compound & space group & system & functional & result & measured \\
\hline
tetragonal ZrMnGa$_{5}$ & P4/mmm, No. 123 & neutral vacancy on the gallium sublattice (12-fold site), 28-atom supercell & PBEsol & density of states within about 0.4 eV of the Fermi level 0.517 states/eV per atom; spin polarisation near the Fermi level -36.75 %; net spin moment of the cell 6.269 μB; largest spin moment on one atom 1.708 μB & - \\
hexagonal Hf$_{6}$PdIn$_{2}$ & P$\bar{6}$2m, No. 189 & neutral interstitial hydrogen atom, 27-atom supercell & r2SCAN & density of states within about 0.4 eV of the Fermi level 0.793 states/eV per atom & - \\
rhombohedral La$_{2}$AsTe & R$\bar{3}$m, No. 166 & - & LDA & density of states within about 0.4 eV of the Fermi level 0.451 states/eV per atom & - \\
hexagonal ordered TaAs$_{0.4}$P$_{0.6}$ & P$\bar{6}$m2, No. 187 & sulfur on the phosphorus site (site 2 of 2), sublattice concentration 1/9 & HSE06 & density of states within about 0.4 eV of the Fermi level 0.142 states/eV per atom & - \\
Ba2Cd & I4/mmm & - & rev-vdW-DF2 & density of states within about 0.4 eV of the Fermi level 0.982 states/eV per atom & - \\
monoclinic ZrSi$_{2}$ (zirconium disilicide) & C2/c, No. 15 & arsenic on the silicon site (next to 2 Si and 6 Zr), sublattice concentration 1/20 & r2SCAN & density of states within about 0.4 eV of the Fermi level 0.291 states/eV per atom & - \\
tetragonal HfPt$_{5}$Al & P4/mmm, No. 123 & neutral interstitial aluminum, 28-atom supercell & r2SCAN+SOC & density of states within about 0.4 eV of the Fermi level 0.133 states/eV per atom & - \\
D03-ordered triiron aluminide & - & - & r2SCAN+rVV10 & density of states within about 0.4 eV of the Fermi level 0.758 states/eV per atom; spin polarisation near the Fermi level -54.80 %; largest spin moment on one atom 2.626 μB & ordered moment = 1.46 μB (D03, for Fe, 298 K, A site, neutron diffraction) \\
cubic ordered V$_{3}$Te$_{0.5}$Se$_{0.5}$ & Pm$\bar{3}$, No. 200 & - & r2SCAN & density of states within about 0.4 eV of the Fermi level 0.607 states/eV per atom; shear modulus (Hill average) 107.2 GPa; Young's modulus (Hill average) 270.4 GPa; energy of mixing from V3Te and V3Se in the Pm-3n structure 25.13 meV/atom; Poisson's ratio (Hill average) 0.262; longitudinal speed of sound in a polycrystal 6.569 km/s & - \\
Ta7Mo & Pmmm & W substituting for Ta (site 4 of 5), 1 in 28 & r2SCAN+SOC & density of states within about 0.4 eV of the Fermi level 1.099 states/eV per atom & - \\
Zr6Ga2P & P-62m & - & r2SCAN & density of states within about 0.4 eV of the Fermi level 0.830 states/eV per atom; shear modulus (Hill average) 72.06 GPa; Young's modulus (Hill average) 181.2 GPa; elastic constant C11 215.4 GPa; elastic constant C12 72.28 GPa; elastic constant C13 86.18 GPa & - \\
tetragonal ZrTiZnGa & I$\bar{4}$m2, No. 119 & niobium on the zirconium site, sublattice concentration 1/8 & r2SCAN & density of states within about 0.4 eV of the Fermi level 0.702 states/eV per atom & - \\